At the r2SCANh level, delafossite LuAgO2 (remark: without LO-TO splitting) shows a highest zone-center phonon frequency of 630 cm-1. According to DFT (r2SCAN), Mg5Tl2Ga (I4/mcm) has a width of the hyperbolic range of photon energy of 0.00 eV, a chroma C* of 1, a lightness L* of 92, a redness a* of 0.00, a yellowness b* of 1 and a least plasma energy over polarisations of 5.27 eV. At the hybrid DFT (HSE06) level, AlSi4As (P3m1) shows a theoretical band gap of 1.3 eV. At the G0W0@PBEsol level, Ca2TiNbO6 (P2_1/c) (start: PBEsol) shows a quasiparticle weight Z at the Fermi level by G0W0 from PBEsol of 0.58, a narrowing of the bands at the Fermi level by G0W0 from PBEsol of 9 % and an occupied bandwidth by G0W0 from PBEsol of 0.52 eV. According to DFT (r2SCAN), a (100)-oriented surface of Ac2O3 (actinium oxide) (Pnma) has an ionization energy of 4.8 eV. According to r2SCAN+rVV10, a (0001)-oriented surface of HfSnO3 (R-3) has a surface energy of 0.1 J/m2. At the DFT (r2SCAN) level, Mg3Ni20B6 (Fm-3m) shows a bulk modulus of 215 GPa. According to hybrid DFT (HSE06), CeSiO4 (cerium(IV) silicate) (I4_1/amd) has a theoretical band gap of 3.3 eV. According to DFT (r2SCAN), Si(SeO3)2 (P21/c) has a formation energy of -1.4 eV/atom. According to rev-vdW-DF2, In4Te2Se3 (P-3m1) has a density of 6.38 g/cm³, an energy above competing phases of 20 meV/atom and a states at Fermi level of 0.22 per eV per atom. At the DD-r2SCANH with spin-orbit coupling level, HfSnO4 (P2/c) shows a theoretical band gap of 6.3 eV. According to r2SCAN+rVV10, GaGe2SbTe6 (P-31c) has a lattice thermal conductivity along a at 300 K by the Boltzmann equation in r2SCAN of 1.70 W/(m K), a lattice thermal conductivity along b at 300 K by the Boltzmann equation in r2SCAN of 1.70 W/(m K), a lattice thermal conductivity along c at 300 K by the Boltzmann equation in r2SCAN of 0.73 W/(m K), a free path beyond which half of the heat is carried at 300 K by the Boltzmann equation in r2SCAN of 37.1 nm, a mean lattice thermal conductivity with one isotope of each element at 300 K by the Boltzmann equation in r2SCAN of 1.38 W/(m K) and a share of the heat-carrying phonons' scattering that is by four-phonon collisions at 300 K by the Boltzmann equation in r2SCAN of 5.0 %. At the r2SCAN+U level, a (001)-oriented surface of NiCr2O7 (nickel dichromate) (P2_1) shows an ionization energy of 8.4 eV. According to r2SCAN+rVV10, Bi2Sn2Te3 (R-3m) has a density of 7.57 g/cm³, an energy above competing phases of 54 meV/atom, a cohesive energy of 2.97 eV/atom and a states at Fermi level of 0.64 per eV per atom. At the r2SCAN+rVV10 level, KLaSe2 (R-3m) shows a bulk modulus of 36 GPa. According to Boltzmann equation in r2SCAN+rVV10, Pt2TiO6 (P-31m) has a share of the lattice thermal conductivity that is tunnelling between modes at 300 K by the Boltzmann equation in r2SCAN of 3.82 %, a ratio of the best direction's lattice thermal conductivity to the worst's at 300 K by the Boltzmann equation in r2SCAN of 4.78, a lattice thermal conductivity in its worst direction at 300 K by the Boltzmann equation in r2SCAN of 3.60 W/(m K), a mean width of the phonons, as a share of their frequency, at 300 K by the Boltzmann equation in r2SCAN of 1.93 % and a mean lattice thermal conductivity at 300 K by the Boltzmann equation in r2SCAN of 12.66 W/(m K). According to AMSET without the carriers' screening of phonons (r2SCAN's bands fitted to HSE06's, with spin-orbit coupling), HgSe2 (P3121) (temperature: 600, bands: hse06, carriers: electrons, doping: 19) has a Seebeck coefficient with 10¹⁹ electrons per cm³ at 600 K by AMSET of -488 μV/K, a peak power factor with electrons at 600 K by AMSET of 15.0 μW/(cm K²), a peak power factor with electrons at 600 K by AMSET along the best axis of 17.9 μW/(cm K²), a ratio of the best axis's peak power factor with electrons at 600 K by AMSET to the worst axis's at that doping of 1.9 and a peak figure of merit with electrons at 600 K for an assumed lattice of 0.64. According to DFT (r2SCAN), Li2MgNiO4 (P2/c) has a shear modulus of 89 GPa and a Young's modulus of 216 GPa. According to hybrid DFT (HSE06), Cs2PbSi (P-42c) has a volume of 46 Å³/atom. According to DFT (r2SCAN), SnGeO4 (I4_1md) has a shear modulus of 107 GPa and a Young's modulus of 277 GPa. At the hybrid DFT (HSE06) level, Ag3Sn2Si3P6 (I-43m) shows a theoretical least direct gap of 0.51 eV. According to strained cells' stresses (r2SCAN), CuHgZnGaTe4 (I-4) (temperature: 900, bands: hse06, carriers: holes, doping: 19) has a longitudinal modulus, as AMSET was given it of 79 GPa. According to r2SCAN+U, Sr2MoO4 (Immm) (remark: the magnetic order is undecided) has a largest atomic moment of 1.01 μB, a magnetisation of 0.00 T and a size of the spin polarisation at Fermi level of 0.00 %. At the DFT (r2SCAN) level, YScTe2Se2 (P2_1) shows a formation energy of -1.5 eV/atom. At the DFT (r2SCAN) level, Ni2GaO4 (Pmma) shows a theoretical least direct gap of 0.20 eV. According to DFT (r2SCAN), NaBiTeO6 (P312) has a formation energy of -1.2 eV/atom. According to r2SCAN+rVV10, MgTiN2 (I-42d) has a bulk modulus of 153 GPa. According to DFT (r2SCAN), BeNb2O4 (P6_3/mmc) has a bulk modulus of 184 GPa. At the r2SCANh level, Y2WO6 (P2/c) shows a static dielectric constant of 19. At the DFT-PBEsol level, the (122) surface of LiY2AlB8 (Amm2) shows a surface energy of 2.1 J/m2. According to DFT (r2SCAN), calcite-type indium borate has a density of 5.49 g/cm³ and a cohesive energy of 5.71 eV/atom. According to hybrid DFT (HSE06), Ag2Zn2SiO5 (C2) has a theoretical band gap of 1.9 eV.